Simulation summary

Compound & Symmetry & Case & Method & Result \\
\hline
TaNbAsSb & Pc & - & DFT-HSE06 & volume 19.1 Å³ per atom \\
BaSi6N8O & Imm2 & at a pressure of 3 GPa & DFT-r2SCAN & lowest optical phonon at the zone centre (negative if imaginary) 77.80 cm⁻¹; mean electronic relative permittivity 3.973; long-wavelength refractive index (mean over directions) 1.993 \\
Bi3SbGe2O10 & P1 & - & DFT-PBEsol & calculated band gap 2.25 eV \\
chalcopyrite BeSiN2 & - & (100) in-plane biaxial strain of +1.5% & TASK & calculated band gap 4.71 eV \\